Computed values

compound & case & method & remark & mixing energy relative to isostructural PtSe$_2$ and ZrSe$_2$ sheets [meV/atom] \\
\hline
Zr$_3$PtSe$_8$ & nanosheet & PET-MAD-S 1.6 (machine-learned potential) & doubtful: the cell and its end members may not have kept one structure & 101.7 \\